First-principles data

Compound; Space group; Theory; Formation energy per atom [eV atom⁻¹]
LuNiBC; P4/nmm; MACE-MPA-0 (machine-learned potential); -0.6
Cs2SnBr4Cl2; I4/mmm; DFT-PBEsol; -1.5